Simulation summary

Crystal, Space group, Theory, RPA cohesive energy [eV/atom]
Co2MnNb, Fm-3m, the RPA on formation and cohesion (on r²SCAN's orbitals), 4.57
Si2As2H7, P-1, the RPA on formation and cohesion (on r²SCAN's orbitals), 2.78
Heusler TiMnCo2, Fm-3m, the RPA on formation and cohesion (on r²SCAN's orbitals), 4.13